DFT results

[r2SCAN] Ti in Fm-3m, (001) surface, 12.2 Å film (remark: doubtful: it includes the strain energy of another functional's geometry): surface energy per unit area = 1.77 J m-2; vs measured: Ti (P63/mmc): mean surface energy 1.7 J/m²
[HSE06] cubic rubidium borohydride(001) slab in No. 216, 13.9 Å film: electron affinity = 0.77 eV